First-principles data

Mg5S4Te (R3m) / r²SCAN / calculated min. direct gap: 1.760 eV
MgFeO2 (P4/mmm) / PBEsol / mass density: 4.740 g/cm^3 / mean nearest-neighbour distance: 1.979 Å / lattice parameter along the a axis: 3.717 Å / cell parameter along the c axis: 2.844 Å / mean distance d_avg of the 8 nearest atoms from the Mg site: 2.340 Å